DFT results

InGa3P3As (Cm) (-3% biaxial strain in the (001) plane, other dimensions held) was studied in LDA, where its hole effective mass mh* harmonically averaged over directions equals 0.164 m_e.
Bi1 Li2 O6 V1 (R3) was studied in PBEsol, where its hole effective mass mh* harmonically averaged over directions equals 1.476 m_e.
Lu1 O3 Sc1 (P-3m1) was studied in PBEsol, where its hole effective mass mh* harmonically averaged over directions equals 0.833 m_e, its Hill-averaged shear modulus GH equals 43.39 GPa, its Hill-averaged Young's modulus equals 120.3 GPa, its second-order elastic constant C11 equals 288.8 GPa and its second-order elastic constant C12 equals 173.8 GPa.
Al1 N3 Sc1 Y1 (C2/c) was studied in PBEsol, where its hole effective mass mh* harmonically averaged over directions equals 0.376 m_e and its energy per atom referenced to the Imm2 atomic arrangement equals 7.126 meV per atom.
BaAg2GeS4 (I-42m) (+1% biaxial strain in the (001) plane) was studied in LAK, where its hole effective mass mh* harmonically averaged over directions equals 0.603 m_e, its strain energy per atom equals 1.212 meV per atom and its mean in-plane normal stress in the tension-positive convention equals 0.769 GPa.
Within PBE, Cd1 Mg1 O4 Zn2 (P3m1) is found to have a hole effective mass mh* harmonically averaged over directions of 0.663 m_e.
CsCl-type TlI was studied in PW91 (remark: doubtful), where its hole effective mass mh* harmonically averaged over directions equals 0.510 m_e.
Within GLLB-SC, S2 Se1 Zn3 (P3m1) ((11-20) biaxial strain, ε = +2.4%) is found to have a hole effective mass mh* harmonically averaged over directions of 0.384 m_e.
A sheet of Mo2S3Se (+1% biaxial strain in its plane) was studied in SCAN, where its hole effective mass mh* harmonically averaged over directions equals 2.404 m_e, its strain energy per atom equals 3.145 meV per atom and its avg. in-plane σ2D (tension > 0) equals 1.591 N/m.
Hf1 O8 Si3 (P-4m2) was studied in r2SCAN (remark: doubtful), where its hole effective mass mh* harmonically averaged over directions equals 1.747 m_e.
Mg1 Se4 Sn1 Zn1 (I-4) (shear strain of +2.25% between the [001] and [100] directions) was studied in PBEsol, where its hole effective mass mh* harmonically averaged over directions equals 0.360 m_e, its strain energy per atom equals 1.041 meV per atom and its τ equals 0.560 GPa.
Within PBEsol, Cd1 S1 Se1 Zn1 (Pmm2) is found to have a hole effective mass mh* harmonically averaged over directions of 0.232 m_e.
Hf1 O6 Zr2 (C2) (uniaxial [001] strain of -2%) was studied in PBE (remark: doubtful), where its hole effective mass mh* harmonically averaged over directions equals 2.145 m_e.
Within rSCAN, zircon-type ScPO4 (I41/amd) (+0.5% biaxial strain in the (001) plane) (remark: doubtful) is found to have a hole effective mass mh* harmonically averaged over directions of 2.522 m_e.
K2 S3 (Cmc2_1) was studied in PBE, where its hole effective mass mh* harmonically averaged over directions equals 2.517 m_e.
Within revPBE, O6 Pb2 Sn1 Ti1 (Fm-3m) (remark: doubtful) is found to have a hole effective mass mh* harmonically averaged over directions of 0.832 m_e.
Within r2SCAN, an atomically thin sheet of Hf1 S2 Se6 Ti3 (fixed HfSn3Se6S2 cell) is found to have a hole effective mass mh* harmonically averaged over directions of 0.161 m_e.
Ba1 O7 Ti2 Zr1 (Imma) was studied in PBEsol, where its hole effective mass mh* harmonically averaged over directions equals 0.689 m_e.
Mo1 Se7 Te1 W3 (P3m1) was studied in LDA, where its hole effective mass mh* harmonically averaged over directions equals 1.449 m_e.
Ge4 O16 Si2 Sn1 Zr1 (Cm) (uniaxial [001] strain of -2.4%) was studied in LAK, where its hole effective mass mh* harmonically averaged over directions equals 1.532 m_e.
ZrHfO4 (P-4m2) (at 9 GPa) was studied in PBE (remark: doubtful), where its hole effective mass mh* harmonically averaged over directions equals 1.201 m_e.
Within r2SCAN, Cs2 O12 Sr1 V4 (P4/mmm) (uniaxial [001] strain of -1.5%) is found to have a hole effective mass mh* harmonically averaged over directions of 2.641 m_e, a strain energy per atom of 0.960 meV per atom and an axial stress under uniaxial loading (tensile positive) of -1.008 GPa.
Al2 As3 Ga2 P1 (Cm) (uniaxial strain ∥ [100]: +2%, transverse dimensions constant) was studied in PBE, where its hole effective mass mh* harmonically averaged over directions equals 0.188 m_e.
Within PBE, Al2 O6 Sr1 Zr1 (Imm2) (remark: doubtful) is found to have a hole effective mass mh* harmonically averaged over directions of 1.287 m_e.
Within PBEsol, Sr2Cl2BrI (R3m) (+3.6% biaxial strain in the (0001) plane) (remark: doubtful) is found to have a hole effective mass mh* harmonically averaged over directions of 1.603 m_e.
cubic perovskite PbSnO3 (Pm-3m) was studied in RPBE (remark: doubtful: the gap is so narrow that the bands may be inverted), where its hole effective mass mh* harmonically averaged over directions equals 1.642 m_e.
Mg1 Se2 Zn1 (P-4m2) was studied in optB88-vdW, where its hole effective mass mh* harmonically averaged over directions equals 0.323 m_e.
Within PBE+D3, Al1 Ga2 In1 O6 (R3) ((0001) biaxial strain, ε = -1.5%) (remark: doubtful) is found to have a hole effective mass mh* harmonically averaged over directions of 2.354 m_e.
Within vdW-DF-cx, Hf2 In2 O7 (C2/m) (remark: doubtful) is found to have a hole effective mass mh* harmonically averaged over directions of 2.607 m_e.
21R-SiC (R3m) (uniaxial [1-100] strain of +3%) was studied in PBEsol, where its hole effective mass mh* harmonically averaged over directions equals 0.558 m_e, its strain energy per atom equals 13.01 meV per atom and its axial stress under uniaxial loading (tensile positive) equals 13.38 GPa. As measured, unstrained SiC (4H, P63mc) has a hole mass of 1 m_e (300 K).
Within RPBE, Ba3 Hf1 O9 Ti2 (Pmm2) (remark: doubtful) is found to have a hole effective mass mh* harmonically averaged over directions of 1.309 m_e.
Within PBE, rhombohedral BiAlO3 (shear strain of +5.4% between the [0001] and [1-100] directions) (remark: doubtful) is found to have a hole effective mass mh* harmonically averaged over directions of 1.566 m_e.